* Ag2CdSiSe2Te2 [No. 7]: HSE06 ρ 5.571 g/cm³, average nearest-neighbour interatomic distance 2.493 Å, cell parameter a 7.515 Å, lattice parameter b 8.582 Å, lattice parameter c 8.590 Å, angle β between the conventional lattice vectors a and c 124.1 °
* Ca3V2O6 [R-3c]: r2SCAN ρ 4.079 g/cm³, average nearest-neighbour interatomic distance 2.076 Å, cell parameter a 9.188 Å, lattice parameter c 10.63 Å, mean distance d_avg of the 6 nearest atoms from the V site 2.027 Å